Computed values

An Al vacancy (VAl) in Al₂Sc (space group Fd3̄m) was studied in r2SCAN + dilute-defect thermodynamics with r2SCAN vibrations (remark: this method missed its lab check on diffusion in compounds), where its log₁₀ of the thermal-equilibrium defect concentration per lattice site at 400 °C at exact stoichiometry equals -11.2, its log₁₀ of the thermal-equilibrium defect concentration per lattice site at 400 °C for an 0.2 at.% Al excess equals -13.9 and its log₁₀ of the thermal-equilibrium defect concentration per lattice site at 400 °C for an 0.2 at.% Sc excess equals -8.5.
Within RPBE + dilute-defect thermodynamics with r2SCAN vibrations, interstitial Si in CaSi (space group Cmcm) (in an open site, not as a dumbbell, lowest such form found) (remark: not checked against measurements) is found to have a log₁₀ of the thermal-equilibrium defect concentration per lattice site at 400 °C at exact stoichiometry of -15.1, a log₁₀ of the thermal-equilibrium defect concentration per lattice site at 400 °C for an 0.2 at.% Ca excess of -21.4 and a log₁₀ of the thermal-equilibrium defect concentration per lattice site at 400 °C for an 0.2 at.% Si excess of -10.0.
Si on Zr's site in ZrSi (space group Cmcm) was studied in r2SCAN + dilute-defect thermodynamics with r2SCAN vibrations (remark: not checked against measurements), where its log₁₀ of the thermal-equilibrium defect concentration per lattice site at 400 °C at exact stoichiometry equals -22.6, its log₁₀ of the thermal-equilibrium defect concentration per lattice site at 400 °C for an 0.2 at.% Si excess equals -2.7 and its log₁₀ of the thermal-equilibrium defect concentration per lattice site at 400 °C for an 0.2 at.% Zr excess equals -50.8.
An Y antisite on the Si site (YSi) in yttrium monosilicide (YSi) (space group Cmcm) was studied in r2SCAN + dilute-defect thermodynamics with r2SCAN vibrations (remark: not checked against measurements; uses lower magnetic states in which it wasn't relaxed), where its log₁₀ of the thermal-equilibrium defect concentration per lattice site at 400 °C at exact stoichiometry equals -33.7, its log₁₀ of the thermal-equilibrium defect concentration per lattice site at 400 °C for an 0.2 at.% Si excess equals -49.6 and its log₁₀ of the thermal-equilibrium defect concentration per lattice site at 400 °C for an 0.2 at.% Y excess equals -8.6.
Within PBEsol + dilute-defect thermodynamics with r2SCAN vibrations, a vanadium antisite on the Al site in vanadium trialuminide (Al₃V) (space group I4/mmm) (Strukturbericht D022, Wyckoff position of multiplicity 4, point symmetry -4m2) (remark: not checked against measurements) is found to have a log₁₀ of the thermal-equilibrium defect concentration per lattice site at 400 °C at exact stoichiometry of -10.8, a log₁₀ of the thermal-equilibrium defect concentration per lattice site at 400 °C for an 0.2 at.% Al excess of -19.3 and a log₁₀ of the thermal-equilibrium defect concentration per lattice site at 400 °C for an 0.2 at.% V excess of -4.5.
Interstitial Co in CoSi2 (space group Fm-3m) (in an open site, not as a dumbbell, lowest such form found) was studied in r2SCAN + dilute-defect thermodynamics with r2SCAN vibrations (remark: not checked against measurements; the vibrations may not be converged with the k-points), where its log₁₀ of the thermal-equilibrium defect concentration per lattice site at 400 °C at exact stoichiometry equals -6.4, its log₁₀ of the thermal-equilibrium defect concentration per lattice site at 400 °C for an 0.2 at.% Co excess equals -2.5 and its log₁₀ of the thermal-equilibrium defect concentration per lattice site at 400 °C for an 0.2 at.% Si excess equals -9.2.
Within PBEsol + dilute-defect thermodynamics with r2SCAN vibrations, an Y antisite on the Al site (YAl) in Al₃Y (space group P6₃/mmc) (remark: not checked against measurements) is found to have a log₁₀ of the thermal-equilibrium defect concentration per lattice site at 400 °C at exact stoichiometry of -16.1, a log₁₀ of the thermal-equilibrium defect concentration per lattice site at 400 °C for an 0.2 at.% Al excess of -24.9 and a log₁₀ of the thermal-equilibrium defect concentration per lattice site at 400 °C for an 0.2 at.% Y excess of -2.7.
A Zr antisite on the Al site (ZrAl) in ZrAl (space group Cmcm) was studied in PBEsol + dilute-defect thermodynamics with r2SCAN vibrations (remark: not checked against measurements), where its log₁₀ of the thermal-equilibrium defect concentration per lattice site at 400 °C at exact stoichiometry equals -8.4, its log₁₀ of the thermal-equilibrium defect concentration per lattice site at 400 °C for an 0.2 at.% Al excess equals -14.2 and its log₁₀ of the thermal-equilibrium defect concentration per lattice site at 400 °C for an 0.2 at.% Zr excess equals -2.7.
A Mo antisite on the Al site (MoAl) in Al₅Mo (space group R3̄c) (site symmetry .2, multiplicity 18) was studied in r2SCAN + dilute-defect thermodynamics with r2SCAN vibrations (remark: not checked against measurements), where its log₁₀ of the thermal-equilibrium defect concentration per lattice site at 400 °C at exact stoichiometry equals -16.5, its log₁₀ of the thermal-equilibrium defect concentration per lattice site at 400 °C for an 0.2 at.% Al excess equals -21.1 and its log₁₀ of the thermal-equilibrium defect concentration per lattice site at 400 °C for an 0.2 at.% Mo excess equals -3.1.
Within RPBE + dilute-defect thermodynamics with r2SCAN vibrations, interstitial Al in Al3Li (space group Pm-3m) (in an open site, not as a dumbbell, lowest such form found) (remark: not checked against measurements) is found to have a log₁₀ of the thermal-equilibrium defect concentration per lattice site at 400 °C at exact stoichiometry of -15.3, a log₁₀ of the thermal-equilibrium defect concentration per lattice site at 400 °C for an 0.2 at.% Al excess of -15.3 and a log₁₀ of the thermal-equilibrium defect concentration per lattice site at 400 °C for an 0.2 at.% Li excess of -15.3.
Within PBEsol + dilute-defect thermodynamics with r2SCAN vibrations, a Si antisite on the La site (SiLa) in lanthanum disilicide (LaSi₂) (space group I4₁/amd) (remark: not checked against measurements) is found to have a log₁₀ of the thermal-equilibrium defect concentration per lattice site at 400 °C at exact stoichiometry of -8.1, a log₁₀ of the thermal-equilibrium defect concentration per lattice site at 400 °C for an 0.2 at.% La excess of -23.6 and a log₁₀ of the thermal-equilibrium defect concentration per lattice site at 400 °C for an 0.2 at.% Si excess of -2.7.
A Hf vacancy (VHf) in hafnium monosilicide (HfSi) (space group Pnma) was studied in r2SCAN + dilute-defect thermodynamics with r2SCAN vibrations (remark: this method missed its lab check on diffusion in compounds), where its log₁₀ of the thermal-equilibrium defect concentration per lattice site at 400 °C at exact stoichiometry equals -16.4, its log₁₀ of the thermal-equilibrium defect concentration per lattice site at 400 °C for an 0.2 at.% Hf excess equals -30.4 and its log₁₀ of the thermal-equilibrium defect concentration per lattice site at 400 °C for an 0.2 at.% Si excess equals -5.9.
A Si vacancy (VSi) in pentatungsten trisilicide (W₅Si₃) (space group I4/mcm) (Wyckoff multiplicity 4, site symmetry 422) was studied in RPBE + dilute-defect thermodynamics with r2SCAN vibrations (remark: the same calculation in r2SCAN missed its lab check on diffusion in compounds), where its log₁₀ of the thermal-equilibrium defect concentration per lattice site at 400 °C at exact stoichiometry equals -5.8, its log₁₀ of the thermal-equilibrium defect concentration per lattice site at 400 °C for an 0.2 at.% Si excess equals -7.9 and its log₁₀ of the thermal-equilibrium defect concentration per lattice site at 400 °C for an 0.2 at.% W excess equals -5.0.
A Si self-interstitial (Siᵢ) in lutetium monosilicide (LuSi) (space group Cmcm) (lowest-energy non-dumbbell interstitial found, in an open site) was studied in PBEsol + dilute-defect thermodynamics with r2SCAN vibrations (remark: not checked against measurements), where its log₁₀ of the thermal-equilibrium defect concentration per lattice site at 400 °C at exact stoichiometry equals -21.8, its log₁₀ of the thermal-equilibrium defect concentration per lattice site at 400 °C for an 0.2 at.% Lu excess equals -35.6 and its log₁₀ of the thermal-equilibrium defect concentration per lattice site at 400 °C for an 0.2 at.% Si excess equals -14.5.
Si substituting for Ni and paired with an Ni self-interstitial in trinickel silicide (Ni₃Si) (space group Pm3̄m) (lowest-energy configuration found) was studied in RPBE + dilute-defect thermodynamics with r2SCAN vibrations (remark: not checked against measurements; uses lower magnetic states in which it wasn't relaxed), where its log₁₀ of the thermal-equilibrium defect concentration per lattice site at 400 °C at exact stoichiometry equals -22.8, its log₁₀ of the thermal-equilibrium defect concentration per lattice site at 400 °C for an 0.2 at.% Ni excess equals -26.2 and its log₁₀ of the thermal-equilibrium defect concentration per lattice site at 400 °C for an 0.2 at.% Si excess equals -19.3.
Os on Al's site paired with interstitial Al in Os2Al3 (space group I4/mmm) (lowest such form found) was studied in RPBE + dilute-defect thermodynamics with r2SCAN vibrations (remark: not checked against measurements; uses lower magnetic states in which it wasn't relaxed), where its log₁₀ of the thermal-equilibrium defect concentration per lattice site at 400 °C at exact stoichiometry equals -43.8, its log₁₀ of the thermal-equilibrium defect concentration per lattice site at 400 °C for an 0.2 at.% Al excess equals -48.4 and its log₁₀ of the thermal-equilibrium defect concentration per lattice site at 400 °C for an 0.2 at.% Os excess equals -39.1.
Within RPBE + dilute-defect thermodynamics with r2SCAN vibrations, a Si vacancy (VSi) in osmium monosilicide (OsSi) (space group Pm3̄m) (remark: the same calculation in r2SCAN missed its lab check on diffusion in compounds; uses lower magnetic states in which it wasn't relaxed) is found to have a log₁₀ of the thermal-equilibrium defect concentration per lattice site at 400 °C at exact stoichiometry of -7.1, a log₁₀ of the thermal-equilibrium defect concentration per lattice site at 400 °C for an 0.2 at.% Os excess of -2.4 and a log₁₀ of the thermal-equilibrium defect concentration per lattice site at 400 °C for an 0.2 at.% Si excess of -11.7.
Interstitial Al in Cu3Al (space group Pmmn) (in an open site, not as a dumbbell, lowest such form found, with the a axis shorter than b) was studied in r2SCAN + dilute-defect thermodynamics with r2SCAN vibrations (remark: not checked against measurements), where its log₁₀ of the thermal-equilibrium defect concentration per lattice site at 400 °C at exact stoichiometry equals -25.1, its log₁₀ of the thermal-equilibrium defect concentration per lattice site at 400 °C for an 0.2 at.% Al excess equals -24.8 and its log₁₀ of the thermal-equilibrium defect concentration per lattice site at 400 °C for an 0.2 at.% Cu excess equals -25.4.
An Al antisite on the Os site (AlOs) in OsAl (space group Pm3̄m) was studied in r2SCAN + dilute-defect thermodynamics with r2SCAN vibrations (remark: not checked against measurements; uses lower magnetic states in which it wasn't relaxed), where its log₁₀ of the thermal-equilibrium defect concentration per lattice site at 400 °C at exact stoichiometry equals -6.5, its log₁₀ of the thermal-equilibrium defect concentration per lattice site at 400 °C for an 0.2 at.% Al excess equals -2.7 and its log₁₀ of the thermal-equilibrium defect concentration per lattice site at 400 °C for an 0.2 at.% Os excess equals -10.2.
Within PBEsol + dilute-defect thermodynamics with r2SCAN vibrations, an Al self-interstitial (Alᵢ) in rhodium aluminide (RhAl) (space group Pm3̄m) (Al-Rh dumbbell on the Rh site, approximately along ⟨1-10⟩) (remark: not checked against measurements) is found to have a log₁₀ of the thermal-equilibrium defect concentration per lattice site at 400 °C at exact stoichiometry of -53.9, a log₁₀ of the thermal-equilibrium defect concentration per lattice site at 400 °C for an 0.2 at.% Al excess of -47.9 and a log₁₀ of the thermal-equilibrium defect concentration per lattice site at 400 °C for an 0.2 at.% Rh excess of -59.8.
Interstitial Al in Al3Ni (space group Pnma) (in an open site, not as a dumbbell, lowest such form found) was studied in PBEsol + dilute-defect thermodynamics with r2SCAN vibrations (remark: not checked against measurements), where its log₁₀ of the thermal-equilibrium defect concentration per lattice site at 400 °C at exact stoichiometry equals -17.0, its log₁₀ of the thermal-equilibrium defect concentration per lattice site at 400 °C for an 0.2 at.% Al excess equals -15.5 and its log₁₀ of the thermal-equilibrium defect concentration per lattice site at 400 °C for an 0.2 at.% Ni excess equals -18.2.
An Al self-interstitial (Alᵢ) in Al₂La (space group Fd3̄m) (lowest-energy non-dumbbell interstitial found, in an open site) was studied in r2SCAN + dilute-defect thermodynamics with r2SCAN vibrations (remark: not checked against measurements), where its log₁₀ of the thermal-equilibrium defect concentration per lattice site at 400 °C at exact stoichiometry equals -19.8, its log₁₀ of the thermal-equilibrium defect concentration per lattice site at 400 °C for an 0.2 at.% Al excess equals -16.7 and its log₁₀ of the thermal-equilibrium defect concentration per lattice site at 400 °C for an 0.2 at.% La excess equals -23.9.
A Rh self-interstitial (Rhᵢ) in rhodium silicide (RhSi) (space group P2₁3) (lowest-energy non-dumbbell interstitial found, in an open site) was studied in r2SCAN + dilute-defect thermodynamics with r2SCAN vibrations (remark: not checked against measurements), where its log₁₀ of the thermal-equilibrium defect concentration per lattice site at 400 °C at exact stoichiometry equals -27.2, its log₁₀ of the thermal-equilibrium defect concentration per lattice site at 400 °C for an 0.2 at.% Rh excess equals -21.8 and its log₁₀ of the thermal-equilibrium defect concentration per lattice site at 400 °C for an 0.2 at.% Si excess equals -32.7.
An Al self-interstitial (Alᵢ) in purple plague (AuAl₂) (space group Fm3̄m) (lowest-energy non-dumbbell interstitial found, in an open site) was studied in PBEsol + dilute-defect thermodynamics with r2SCAN vibrations (remark: not checked against measurements), where its log₁₀ of the thermal-equilibrium defect concentration per lattice site at 400 °C at exact stoichiometry equals -10.2, its log₁₀ of the thermal-equilibrium defect concentration per lattice site at 400 °C for an 0.2 at.% Al excess equals -7.9 and its log₁₀ of the thermal-equilibrium defect concentration per lattice site at 400 °C for an 0.2 at.% Au excess equals -12.5.